Calculated properties

At the DFT-PBE level, a neutral vacant Ti site (site 2 of 2) in HfTi₂GeO₈ (Pmmm) (calculated in a cell of 36 atoms) (remark: doubtful: the moment doesn't fit the electron count, so bands are partly filled on this k-mesh) shows a total spin magnetic moment of the cell of 3.861 μB and a largest atomic spin magnetic moment of 0.320 μB.